{"formula": "[Fe(C7H6N2)(H2O)5]3+ in water", "case": "octahedral, sextet, ligand bound by 1 ring N, protonated at ring N; ligand, in any protonation state: benzimidazole", "xc": "B3LYP-D4/C-PCM with 12 explicit outer waters", "avg. d(Fe–N_ring) [Å]": 2.084, "mean Fe–O(water) bond distance [Å]": 2.042, "number of H-bonds donated by the solute to the outer waters": 10, "hydrogen-bond number N_HB (donor: outer waters, acceptor: solute)": 0.00}